* Bi₃Li₄ (Immm): r2SCAN meta-GGA photon-energy span of the optically clear window above the lowest-lying plasmon mode 0.00 eV, bandwidth of hyperbolic dispersion 1.55 eV, C* value in CIELAB colour space 2, lightness index L* 78, color coordinate a* 0.00, b* value -2
* NbMgO₃ (R-3): r2SCAN meta-GGA shear modulus μ 82 GPa, E 213 GPa
* Sn₃In₃Li₂ (P-3m1): r2SCAN meta-GGA net magnetic moment μ 0.00 Bohr magnetons per atom
* Al₂CuNi (Fm-3m): phonons alone in r2SCAN, at 300 K mean free path of conduction electrons at 300 K with the r2SCAN meta-GGA 22.3 nm